Relaxed structures from a DFT study of these cases:
- C on N's site with added H near the interface of SiO2 on the polar faces of GaN
- C on N's site near the interface of SiO2 on the polar faces of GaN

They can include metastable forms and reference structures, such as a clean host or a free molecule. Learned potentials proposed many of the starting structures, and made any amorphous part.

A periodic cell (CGa79H7N74O73Si33, charge +1, net moment 1 μB), relaxed in HSE06:
267
Lattice="11.4786 0 0 -0.4415 11.4701 0 0.483 -0.349 25.1699" pbc="T T T"
N 2.315 8.85 0.446
N 8.468 7.208 0.508
N 4.602 11.117 0.613
N 9.394 4.187 0.698
N 6.257 4.884 0.747
N 3.233 5.734 0.719
N 0.133 6.485 0.718
N 5.418 8.016 0.693
N 1.024 3.47 0.847
N 10.722 9.569 0.825
N 1.902 0.464 0.851
N 10.325 1.19 0.903
N 7.204 1.926 0.894
N 7.729 10.357 0.852
N 4.118 2.722 0.966
Ga 10.268 7.741 1.245
Ga 4.083 9.352 1.224
Ga 8.024 5.435 1.256
Ga 1.893 7.065 1.267
Ga 7.206 8.552 1.322
Ga 1.04 10.093 1.317
Ga 6.767 0.117 1.388
Ga 3.729 0.886 1.357
Ga 8.985 2.431 1.421
Ga 2.775 3.997 1.436
Ga 11.138 4.742 1.351
Ga 5.006 6.206 1.369
Ga 0.574 1.707 1.494
Ga 5.888 3.186 1.516
Ga 9.466 10.892 1.49
N 10.266 7.781 3.234
N 4.103 9.319 3.227
N 6.76 0.123 3.348
N 3.688 0.894 3.336
N 11.167 4.729 3.307
N 8.072 5.497 3.25
N 4.994 6.261 3.311
N 1.91 7.051 3.252
N 7.197 8.54 3.276
N 1.033 10.073 3.281
N 0.592 1.682 3.416
N 8.959 2.431 3.373
N 5.876 3.191 3.43
N 2.779 3.982 3.37
N 9.427 10.846 3.414
Ga 9.398 4.231 3.917
Ga 3.226 5.775 3.944
Ga 0.13 6.528 3.893
Ga 8.522 7.271 3.913
Ga 5.426 8.05 3.922
Ga 2.359 8.819 3.928
Ga 10.752 9.544 3.939
Ga 1.92 0.382 3.957
Ga 10.297 1.17 4.011
Ga 7.198 1.904 3.999
Ga 4.094 2.684 3.997
Ga 1.012 3.478 3.987
Ga 6.321 4.996 3.958
Ga 7.645 10.317 3.963
Ga 4.553 11.082 3.958
N 1.903 0.387 5.913
N 7.18 1.919 5.939
N 1.012 3.465 5.922
N 9.421 4.211 5.864
N 6.323 4.999 5.906
N 3.238 5.766 5.897
N 0.137 6.528 5.875
N 8.527 7.28 5.876
N 5.442 8.045 5.905
N 2.362 8.831 5.896
N 10.757 9.56 5.896
N 7.645 10.323 5.923
N 4.554 11.09 5.927
N 10.296 1.16 5.961
N 4.089 2.698 5.951
Ga 3.659 0.897 6.542
Ga 0.601 1.676 6.549
Ga 8.948 2.441 6.516
Ga 2.761 3.996 6.546
Ga 11.171 4.737 6.514
Ga 8.122 5.471 6.465
Ga 1.914 7.042 6.499
Ga 10.281 7.798 6.532
Ga 9.424 10.821 6.534
Ga 6.766 0.131 6.555
Ga 5.868 3.223 6.552
Ga 4.995 6.262 6.565
Ga 7.209 8.547 6.565
Ga 4.127 9.31 6.565
Ga 1.024 10.088 6.557
H 7.201 6.168 8.023
N 8.914 2.462 8.448
N 1.922 7.057 8.439
N 6.767 0.151 8.516
N 3.638 0.902 8.499
N 0.602 1.682 8.512
N 5.817 3.213 8.507
N 2.708 4.018 8.495
N 11.131 4.735 8.465
N 10.29 7.839 8.496
N 7.21 8.583 8.544
N 1.025 10.11 8.54
N 9.435 10.828 8.491
C 7.96 5.591 8.562
N 4.976 6.262 8.551
N 4.137 9.316 8.553
Ga 10.264 1.19 8.997
Ga 0.151 6.538 8.993
Ga 7.158 1.956 9.119
Ga 4.031 2.724 9.051
Ga 9.346 4.239 9.075
Ga 2.337 8.815 9.115
Ga 4.552 11.144 9.101
Ga 1.903 0.411 9.201
Ga 0.962 3.473 9.167
Ga 3.201 5.779 9.161
Ga 5.476 8.022 9.194
Ga 10.759 9.577 9.189
Ga 7.672 10.363 9.159
Ga 6.205 4.929 9.326
Ga 8.561 7.348 9.253
N 10.224 1.208 10.876
N 3.979 2.773 10.941
N 0.212 6.543 10.879
N 9.34 4.237 11.027
N 7.116 1.972 11.077
N 3.216 5.777 11.112
N 2.373 8.844 11.086
N 7.738 10.388 11.117
N 4.538 11.171 11.089
N 0.886 3.448 11.196
N 8.527 7.307 11.232
N 5.487 8.057 11.227
N 10.791 9.517 11.243
N 1.92 0.428 11.272
N 6.188 4.954 11.325
Ga 4.146 9.363 11.425
Ga 8.914 2.443 11.638
Ga 11.086 4.852 11.59
Ga 6.797 0.176 11.698
Ga 3.736 1.054 11.695
Ga 0.423 1.597 11.684
Ga 5.705 3.111 11.744
Ga 1.889 7.035 11.726
Ga 10.356 7.636 11.686
Ga 9.533 10.937 11.658
Ga 2.699 3.997 11.778
Ga 8.016 5.471 11.761
Ga 4.903 6.291 11.949
Ga 7.272 8.645 11.892
Ga 1.081 10.073 11.883
O 10.68 6.022 13.087
O 10.973 0.373 13.166
O 4.85 2.033 13.203
H 2.723 3.928 13.31
O 6.624 -0.171 13.438
O 8.95 2.023 13.406
O 8.212 5.282 13.547
O 7.384 8.941 13.687
O 1.42 9.794 13.669
O 4.732 6.475 13.799
H 2.227 7.504 14.052
Si 9.823 0.953 14.225
Si 9.618 5.568 14.247
Si 7.081 10.369 14.386
O 8.507 11.132 14.689
Si 4.919 2.381 14.805
O 2.772 7.872 14.813
O 6.002 3.607 14.895
O 10.134 4.257 15.008
Si 2.275 9.548 14.97
O 3.634 10.388 14.981
Si 3.905 6.553 15.15
O 3.463 2.832 15.348
O 2.811 5.38 15.299
O 9.592 6.823 15.272
O 10.54 1.674 15.478
O 5.353 1.123 15.705
O 0.944 3.45 15.737
O 6.156 10.243 15.727
Si 10.846 3.186 15.972
Si 2.458 3.931 15.964
O 7.304 5.862 16.002
Si 4.765 11.01 15.998
Si 6.728 4.33 16.159
Si 8.482 6.936 16.427
O 1.519 9.593 16.353
O 4.667 6.849 16.554
O 7.841 3.323 16.73
O 8.172 8.512 16.677
O 10.481 9.85 16.845
O 5.541 4.498 17.255
O 10.29 3.331 17.499
O 2.619 4.103 17.53
Si 9.005 9.646 17.499
O 4.226 10.759 17.492
Si 0.443 9.582 17.555
O 8.102 10.972 17.687
O 9.062 6.428 17.846
Si 5.216 5.963 17.87
Si 8.759 3.205 18.072
O 0.514 8.138 18.291
O 0.852 10.783 18.564
O 6.557 6.448 18.669
O 8.505 1.818 18.831
Si 2.718 4.847 18.944
O 4.016 5.83 18.926
Si 4.856 -0.211 19.03
Si 7.984 0.303 18.998
O 9.394 9.217 19.015
O 6.397 0.232 19.141
O 8.288 4.362 19.114
Si 8.089 5.971 19.06
O 1.423 5.774 19.21
O 3.969 1.127 19.266
Si 0.962 7.276 19.6
O 2.9 3.632 19.963
O 3.998 10.016 20.001
Si 1.172 -0.148 20.1
O 2.239 8.022 20.237
O 1.647 1.382 20.305
Si 3.128 2.073 20.294
O 8.133 11.078 20.338
O 8.56 6.643 20.435
Si 9.418 10.111 20.377
O 10.675 11.11 20.529
O 11.192 7.127 20.633
Si 2.85 9.344 20.946
O 1.663 10.433 21.06
Si 9.735 7.362 21.291
O 9.452 8.946 21.474
O 3.985 2.172 21.651
O 5.363 0.033 22.345
O 3.246 8.899 22.456
Si 4.847 1.471 22.806
O 9.633 6.745 22.802
O 5.728 8.954 23.414
O 4.942 4.489 23.497
O 11.065 4.608 23.539
O 1.141 7.641 23.52
O 6.05 2.245 23.568
O 9.809 2.234 23.614
O 8.376 4.412 23.641
O 2.347 5.033 23.561
O 1.135 1.165 23.733
O 6.974 6.559 23.661
O 7.798 -0.255 23.817
O 4.276 6.915 23.816
O 8.319 8.631 23.84
Si 2.314 8.685 23.789
O 9.916 10.644 23.834
Ga 5.613 10.692 23.788
O 3.709 1.04 23.945
Ga 0.787 5.89 23.93
Si 8.526 7.045 23.942
O 1.688 10.191 23.878
Si 9.807 3.77 24.044
Ga 6.616 4.005 23.962
Ga 10.868 0.885 24.098
Si 3.792 5.381 24.092
Si 5.74 7.556 24.095
Si 2.333 0.271 24.262
Si 8.453 10.162 24.254
H 7.654 1.538 25.04
H 1.522 3.064 24.995
H 11.15 9.345 24.98
H 4.674 2.389 25.122
